compound; case; method; remark; result
α-cristobalite SiO₂(101) with 4.9 single Si-OH groups per nm²; "reaction Al-O-H* + Hf(NMe2)4 → Al-O-Hf(NMe2)3* + HNMe2 (next cycle's ligand exchange; following O-H* + AlMe3 → O-AlMe2* + CH4 and then O-AlMe2* + H2O → O-AlMe(OH)* + CH4 and then O-AlMe(OH)* + H2O → O-Al(OH)2* + CH4; the grafted Al is bonded to one O and one OH of the surface), 1.63 nm² cell"; RPBE//r2SCAN+rVV10; "r2SCAN+rVV10 missed its lab check on barriers; a barrierless path may exist; a higher saddle may lie on the way; a lower path may exist; other bonds change too"; "activation barrier (from the adsorbed state) 0.49 eV; transition-state energy (relative to the separated reactants) 0.01 eV; reverse barrier (from the adsorbed products) 0.67 eV; overall barrier (largest rise from any state to a later one, desorption included) 0.49 eV"
otherwise H-terminated Si(001)-(2×1); reaction SiH2Cl2(g) → SiHCl2* + H* (dissociative adsorption) at the two atoms of one dimer (bare Si and bare Si), 2.36 nm² cell; RPBE//r2SCAN+rVV10; r2SCAN+rVV10 missed its lab check on barriers; "activation barrier (from the adsorbed state) 0.22 eV; transition-state energy (relative to the separated reactants) 0.37 eV; reverse barrier 2.07 eV; overall barrier (largest rise from any state to a later one) 0.37 eV"